First-principles data

Calculations on the (010) ordered Zr0.5Ti0.5Si2 surface (Amm2, #38) (d_slab = 3.6 Å) with PBE yield a mean distance to the nearest neighbour of 2.434 Å, a distance between the film's outermost nuclei of 4.837 Å and a shortest distance between two atoms of 2.331 Å.